DFT results

At the DFT (r2SCAN) level, La$_6$AgAl$_5$ in No. 65 shows a unscreened plasma energy of free electrons of 2.34 eV, a least unscreened plasma energy over polarisations of 2.27 eV, a lowest plasmon of 11.74 eV, a plasmonic quality −ε1/ε2 at 633 nm of 0.08, a sunlight absorbed by an opaque piece of 40 % and a daylight through a 10 nm film of 19 %.
According to DFT (r2SCAN), Nb$_3$Fe$_5$Co$_3$Al in No. 156 has a plasma frequency of 1.77 eV, a rms Fermi velocity of 1.26 ×10⁵ m/s, a resistivity times mean free path of 21.9 ×10⁻¹⁶ Ω m², a lowest plasma frequency of 1.73 eV, a highest plasma frequency of 1.78 eV and a resistivity times mean free path along best axis of 21.4 ×10⁻¹⁶ Ω m².
At the r2SCAN + spin-orbit coupling level, CsThSe$_2$Cl in No. 11 shows a valence spin splitting of 0.00 meV, a valence spin splitting coefficient α of 0.00 eV Å, a conduction spin splitting of 0.00 meV and a conduction spin splitting coefficient α of 0.00 eV Å.
At the r2SCAN+rVV10 level, CuC$_8$H$_{16}$S$_4$Br in No. 79 shows a distance to the next valence band of 0.68 eV.
At the r2SCAN+rVV10 level, K$_2$NbCl$_6$ in No. 128 shows an other spins edge below the valence band top of 2.58 eV and an other spins edge above the conduction band bottom of 0.44 eV.
According to DFT (r2SCAN), LaCoNiP$_2$ in No. 119 has a mean Bader charge (La) of 1.55 e, a mean Bader charge (Co) of 0.19 e, a mean Bader charge (Ni) of 0.06 e and a mean Bader charge (P) of -0.90 e.
At the r2SCAN+U+rVV10 level, Mo$_3$SeCl$_7$ in No. 8 shows a field gradient Vzz (Se) of 8.19 ×10²¹ V/m² and a field gradient's asymmetry (Se) of 0.83.
According to r2SCAN shifted to the HSE06 gap, Cs$_2$PbZr$_3$O$_8$ in No. 160 has an onset of direct absorption at 1 per μm of 4.75 eV, a theoretical onset above band gap of 0.07 eV, an onset of direct absorption at 10 per μm of 5.03 eV, a direct absorption at 589 nm of 0.00 per μm and an efficiency of an ideal solar cell 0.5 μm thick by direct absorption of 0.0 %.